DFT results

B27 FeB(010), t_film = 8.8 Å | RPBE (remark: doubtful: it includes the strain energy of another functional's geometry) | surface energy 2.78 J/m2
Al2PAs (Pmn21) | DFT-PBEsol (remark: doubtful) | hole mass (harmonic mean over directions) 0.446 m_e
rock-salt NbC (Fm-3m), (001) surface, 17.7 Å film | DFT-PBE | work function 3.60 eV; vs experimental value: NbC (Fm-3m): work function = 3.8 eV
epsilon-SnAg3(100) (Pmmn), t_film = 4.8 Å | vdW-DF-C09 | work function 4.41 eV
tetragonal ordered Hf0.5Zr0.5O2(001) (P-42_1m), t_film = 19.3 Å | DFT-PBEsol | ionization energy 5.64 eV
TaVO5 (Pmn21), (100) surface, 7.5 Å film | HSEsol | ionization energy 8.02 eV
rhombohedral ordered Sc0.5Al0.5N(11-20) (R3m), t_film = 11.5 Å | DFT-HSE06 | electron affinity 1.86 eV
cubic ordered AlAs0.75P0.25 (P-43m) | PBEsol0 | calculated band gap 2.60 eV
monoclinic ordered TiSi0.5Ge0.5 (C2/m), Sb_Si, substituted fraction x = 1/7 | DFT-r2SCAN | lattice constant a 5.853 Å | lattice constant b 7.522 Å | lattice constant c 2.930 Å | mean distance from the doped site to its 12 nearest neighbours 2.949 Å | change in volume per atom 3.217 %
rhombohedral Sc2LuYO6 (R3) | DFT-PBEsol | mean electron mass 1.46 m_e
WMo7N8 (Cm), neutral O interstitial, 32-atom cell | DFT-PBEsol | density of states within about 0.4 eV of the Fermi level 0.343 states/eV per atom
half-Heusler BiPtY, Cu_Pt, dopant: Cu, 12.5% | DFT (LDA) | lattice constant a 6.597 Å | mean distance from the doped site to its 8 nearest neighbours 2.841 Å | change in volume per atom -0.272 %